{"formula": "trigonal CaLaPd2Cu2 intermetallic", "sg": "P-3m1", "xc": "r2SCAN", "volume [Å³ per atom]": 20.9}
{"formula": "tetragonal TaPd9Sn2 intermetallic", "sg": "P4/mmm", "xc": "r2SCAN", "nearest neighbours (Pd–Pd) [Å]": 2.74, "nearest neighbours (Ta–Pd) [Å]": 2.74, "nearest neighbours (Pd–Sn) [Å]": 2.80}
{"formula": "monoclinic ordered Mg1.5Zn1.5As2", "sg": "Cm", "xc": "r²SCAN shifted to the HSE06 gap", "refractive index at 589 nm (along b)": 3.84, "refractive index at 589 nm (at 3° from c)": 3.88, "refractive index at 589 nm (nearly perpendicular to the bc plane)": 4.10}
{"formula": "HgCd3Se4", "sg": "Pmn21", "xc": "r²SCAN+rVV10", "electron mass (along c) [m_e]": 0.073, "electron mass (along a) [m_e]": 0.076, "electron mass (along b) [m_e]": 0.077}
{"formula": "C12H13CdNO6S2", "sg": "P21", "xc": "r²SCAN+rVV10", "nearest neighbours (N–H) [Å]": 1.02, "nearest neighbours (H–C) [Å]": 1.08, "nearest neighbours (C–O) [Å]": 1.25, "nearest neighbours (C–C) [Å]": 1.39, "nearest neighbours (O–S) [Å]": 1.44, "nearest neighbours (C–S) [Å]": 1.76}
{"formula": "monoclinic actinium cobalt tin oxide Ac2CoSnO6", "sg": "C2/m", "xc": "HSE06", "sizes of the largest moments within atomic spheres (Co) [μB]": 2.62}
{"formula": "orthorhombic ScHf3Pt2 intermetallic", "sg": "Pmc2_1", "xc": "r2SCAN", "nearest neighbours (Hf–Pt) [Å]": 2.66, "nearest neighbours (Sc–Pt) [Å]": 2.72}
{"formula": "orthorhombic strontium zinc arsenide Sr2ZnAs2", "sg": "Ibam", "xc": "r²SCAN+rVV10", "field gradient Vzz (Sr) [×10²¹ V/m²]": -2.33, "field gradient's asymmetry (Sr)": 0.61, "quadrupole coupling size (Sr) [MHz]": 17.2, "highest NQR line (Sr) [MHz]": 2.78, "field gradient Vzz (Zn) [×10²¹ V/m²]": 0.53, "field gradient's asymmetry (Zn)": 0.11}
{"formula": "α-magnesium sulfate", "xc": "r2SCAN", "elastic constant (C11) [GPa]": 233, "elastic constant (C12) [GPa]": 53.9, "elastic constant (C13) [GPa]": 48.9, "elastic constant (C22) [GPa]": 141, "elastic constant (C23) [GPa]": 28.2, "elastic constant (C33) [GPa]": 105}
{"formula": "TaPt2Zn2", "sg": "Cmmm", "xc": "r2SCAN", "volume [Å³ per atom]": 14.9}
{"formula": "monoclinic sodium lanthanum yttrium telluride Na3LaY2Te6", "sg": "C2/m", "xc": "r²SCAN+rVV10", "distance to the next valence band [eV]": 0.00}
{"formula": "orthorhombic scandium palladium germanide Sc2Pd5Ge", "sg": "Pbam", "xc": "r2SCAN", "permittivity at 633 nm (ε1)": 6.5, "permittivity at 633 nm (ε2)": 21}